Computed values

When the transition state for protolytic elimination of HBr from NbBr$_{5}$ + (CH$_{3}$)$_{3}$CNH$_{2}$ to form Nb((CH$_{3}$)$_{3}$CNH)Br$_{4}$ in the gas phase (on the singlet surface) is calculated with ωB97X-D3(BJ), the magnitude of the imaginary frequency is 485 cm-1 and the total Hirshfeld charge on the first reactant's atoms is -0.02 e.
We ran ωB97X-D3(BJ) on the TS of the protolysis SnH$_{3}$Cl(g) + H$_{2}$(g) → SnH$_{4}$(g) + HCl(g) (on the singlet surface) and found that its magnitude of the imaginary frequency is 1024 cm-1, its Sn-H distance (additional bond between the two reactants) is 2.11 Å, its Sn-H Mayer bond order (additional bond between the two reactants) is 0.17 and its total Hirshfeld charge on the first reactant's atoms is -0.04 e.
We ran ωB97X-D3(BJ) on the transition state of the gas-phase oxidative addition Ru(Me-amd)2(CO) + CH3CH2I → Ru(Me-amd)2(C2H5)I(CO) (singlet path; Me-amd: N,N'-dimethylacetamidinate) and found that its magnitude of the imaginary frequency is 332 cm-1 and its total Hirshfeld charge on the first reactant's atoms is 0.02 e.
When the TS of the protolysis SiHI$_{2}$OCH$_{3}$(g) + CH$_{3}$OH(g) → SiI$_{2}$(OCH$_{3}$)$_{2}$(g) + H$_{2}$(g) (on the singlet surface) is calculated with ωB97X-D3(BJ), the magnitude of the imaginary frequency is 1414 cm-1, the Si-H distance (additional bond between the two reactants) is 1.87 Å, the Si-H Mayer bond order (additional bond between the two reactants) is 0.19 and the total Hirshfeld charge on the first reactant's atoms is -0.16 e.
When the saddle point for gas-phase formation of SiF$_{3}$SiF$_{3}$ from SiF$_{4}$ and SiF$_{2}$ by insertion (on the singlet surface) is calculated with ωB97X-D3(BJ), the magnitude of the imaginary frequency is 216 cm-1 and the total Hirshfeld charge on the first reactant's atoms is -0.10 e.
When the transition state of the gas-phase protolysis Sn(CH3)(NH2)3 + NH3 → Sn(NH2)4 + CH4 (singlet path) is calculated with ωB97X-D3(BJ), the magnitude of the imaginary frequency is 1468 cm-1 and the total Hirshfeld charge on the first reactant's atoms is -0.10 e.
When the activated complex of the bimolecular gas-phase abstraction in which ScBr$_{3}$ and GeH$_{3}$ react to form ScBr$_{2}$ and GeH$_{3}$Br (on the doublet potential energy surface) is calculated with ωB97X-D3(BJ), the magnitude of the imaginary frequency is 91 cm-1, the total Hirshfeld charge on the first reactant's atoms is -0.31 e and the net spin population on the first reactant's atoms is 0.96.
We ran ωB97X-D3(BJ) on the transition state for the gas-phase addition reaction MoOCl$_{4}$ + HF → Mo(OH)Cl$_{4}$F (on the singlet surface) and found that its magnitude of the imaginary frequency is 980 cm-1 and its total Hirshfeld charge on the first reactant's atoms is 0.08 e.
When the transition state for gas-phase oxidative addition of H$_{2}$O to Mo(CH$_{2}$CHCHCH$_{2}$)$_{2}$ to give MoH(CH$_{2}$CHCHCH$_{2}$)$_{2}$(OH) (on the singlet surface) is calculated with ωB97X-D3(BJ), the magnitude of the imaginary frequency is 1270 cm-1 and the total Hirshfeld charge on the first reactant's atoms is 0.11 e.
We ran ωB97X-D3(BJ) on the transition state of the gas-phase ligand exchange MoO2(acac)2 + SiH3N(CH3)2 → MoO2(N(CH3)2)(acac) + SiH3OC(CH3)(CHC(CH3)(O)) (singlet path, step 1 of 2; acac: acetylacetonate) and found that its magnitude of the imaginary frequency is 81 cm-1 and its total Hirshfeld charge on the first reactant's atoms is 0.00 e.
We ran ωB97X-D3(BJ) on the transition state of the gas-phase oxidative addition Pt(PF3)3 + HI → PtHI(PF3)3 (singlet path) and found that its magnitude of the imaginary frequency is 413 cm-1 and its total Hirshfeld charge on the first reactant's atoms is -0.08 e.
We ran B3LYP-D4/C-PCM on the second transition state (TS2) of Hf–N bond cleavage by HF in water, Hf(OH)$_{3}$–NH$_{2}$ cluster model of the oxidised hafnium nitride surface (3 further explicit waters, etchant at 1 mol/L, a path on which the metal first binds the new group; at this point: Hf-N breaks) and found that its magnitude of the imaginary frequency is 197 cm-1.
We ran ωB97X-D3(BJ) on the TS of the protolysis RhF$_{6}$(g) + CH$_{3}$CH$_{2}$OH(g) → Rh(CH$_{3}$CH$_{2}$O)F$_{5}$(g) + HF(g) (S = 1/2 pathway, step 1/2) (remark: spin-contaminated) and found that its magnitude of the imaginary frequency is 166 cm-1, its F-O distance (additional bond between the two reactants) is 2.19 Å, its F-O Mayer bond order (additional bond between the two reactants) is 0.20, its total Hirshfeld charge on the first reactant's atoms is -0.58 e and its net spin population on the first reactant's atoms is 1.84.